Computed values

transition-state theory on r2SCAN+rVV10 with PBEsol's prefactor run on single copper adatom on Ta(110) whose surface layer is a quarter Ni (remark: not checked against measurements; the program warned about an electronic state; the slab's magnetism may be an artefact; the added element's arrangement is assumed; the prefactor is assumed, and may be tenfold off) finished: single-path rate of place exchange between adatom and surface atom at 25 °C = 3.9 s⁻¹, single-path rate of place exchange between adatom and surface atom at 100 °C = 930 s⁻¹, single-path rate of place exchange between adatom and surface atom at 250 °C = 480000 s⁻¹, single-path rate of place exchange between adatom and surface atom at 400 °C = 1.5e+07 s⁻¹
transition-state theory on r2SCAN+rVV10 run on one copper adatom on a 1×1 commensurate palladium overlayer two atomic layers thick on Mo(110) (remark: not checked against measurements; the adatom is partly embedded, or the surface buckles under it; probably depends on the cell's size; the added element's arrangement is assumed; the prefactor is assumed, and may be tenfold off) finished: single-path rate of place exchange between adatom and surface atom at 25 °C = 0.062 s⁻¹, single-path rate of place exchange between adatom and surface atom at 100 °C = 36 s⁻¹, single-path rate of place exchange between adatom and surface atom at 250 °C = 52000 s⁻¹, single-path rate of place exchange between adatom and surface atom at 400 °C = 2.9e+06 s⁻¹
transition-state theory on r2SCAN+rVV10 run on one adsorbed Ru atom on a (110)-oriented Cu substrate compressed by 3% along both in-plane directions (remark: not checked against measurements; the adatom is metastable, as it's lower once it enters or rearranges the surface; the prefactor is assumed, and may be tenfold off) finished: single-path rate of place exchange between adatom and surface atom at 25 °C = 2.1e+08 s⁻¹, single-path rate of place exchange between adatom and surface atom at 100 °C = 1.4e+09 s⁻¹, single-path rate of place exchange between adatom and surface atom at 250 °C = 1.2e+10 s⁻¹, single-path rate of place exchange between adatom and surface atom at 400 °C = 4.1e+10 s⁻¹
transition-state theory on PBEsol with r2SCAN+rVV10's prefactor run on single Cu adatom on Ag(1 ML, pseudomorphic)/W(110) (remark: not checked against measurements; the clean slab's structure differs between functionals; the added element's arrangement is assumed; the prefactor is assumed, and may be tenfold off) finished: single-path rate of place exchange between adatom and surface atom at 25 °C = 0.00050 s⁻¹, single-path rate of place exchange between adatom and surface atom at 100 °C = 0.70 s⁻¹, single-path rate of place exchange between adatom and surface atom at 250 °C = 2700 s⁻¹, single-path rate of place exchange between adatom and surface atom at 400 °C = 260000 s⁻¹
transition-state theory on PBEsol run on a single W adatom on Ru(0001) with Si in a quarter of its top layer (remark: not checked against measurements; the added element's arrangement is assumed; the prefactor is assumed, and may be tenfold off) finished: single-path rate of place exchange between adatom and surface atom at 25 °C = 0.12 s⁻¹, single-path rate of place exchange between adatom and surface atom at 100 °C = 57 s⁻¹, single-path rate of place exchange between adatom and surface atom at 250 °C = 63000 s⁻¹, single-path rate of place exchange between adatom and surface atom at 400 °C = 3.1e+06 s⁻¹
transition-state theory on RPBE with PBEsol's prefactor run on single Rh adatom on Rh(111) with 25% of the surface-layer atoms replaced by Ag (remark: not checked against measurements; functionals disagree on its spin; the added element's arrangement is assumed; the prefactor is assumed, and may be tenfold off) finished: single-path rate of place exchange between adatom and surface atom at 25 °C = 7.5e-09 s⁻¹, single-path rate of place exchange between adatom and surface atom at 100 °C = 9.8e-05 s⁻¹, single-path rate of place exchange between adatom and surface atom at 250 °C = 4.8 s⁻¹, single-path rate of place exchange between adatom and surface atom at 400 °C = 1900 s⁻¹